Calculated properties

r2SCAN meta-GGA gives Sc2SiTe (Cmcm) a net magnetization of 0.0 μ_B/atom.

r2SCAN+rVV10 predicts that Sn (Pm-3m) has a net magnetization of 0.0 μ_B/atom.

r2SCAN meta-GGA gives NaLiCaI4 (Pnma, No. 62) a net magnetization of 0.0 μ_B/atom.

HSE06 hybrid DFT predicts that Mg4Ni3O8 (I4/mmm, No. 139) has a net magnetization of 0.0 μ_B/atom.

r2SCAN+rVV10 gives Ag3Al2V3O12 (Ia-3d, No. 230) a net magnetization of 0.0 μ_B/atom.

PBE0 predicts that LiCuO2 (Pnma) has a net magnetization of 0.0 μ_B/atom.

r2SCAN meta-GGA predicts that CuMg2GaSe4 (I-42m) has a net magnetization of 0.0 μ_B/atom.

r2SCAN meta-GGA predicts that Zr3O3N2 (P-1, No. 2) has a net magnetization of 0.0 μ_B/atom.

r2SCAN meta-GGA predicts that ordered Hf0.5Ti0.5O2 (P2/c, No. 13) has a net magnetization of 0.0 μ_B/atom.

r2SCAN meta-GGA predicts that ScZrCo2Si2 (P-62m) has a net magnetization of 0.0 μ_B/atom.

HSE06 hybrid DFT predicts that V8O9 (P-1, No. 2) has a net magnetization of 0.0 μ_B/atom.

r2SCAN meta-GGA predicts that Ta4Nb12C15 (P3m1) has a net magnetization of 0.0 μ_B/atom.

r2SCAN meta-GGA predicts that Zr4InC3 (P6_3/mmc, No. 194) has a net magnetization of 0.0 μ_B/atom.

r2SCAN+D4 predicts that Y6AuTe5 (P-3m1, No. 164) has a net magnetization of 0.0 μ_B/atom.

r2SCAN+rVV10 predicts that Cs6Li5AlAs2Te2S2 (Pccm, No. 49) has a net magnetization of 0.0 μ_B/atom.

DFT (PBEsol) gives Ti8N7 (P4_332, No. 212) a net magnetization of 0.0 μ_B/atom.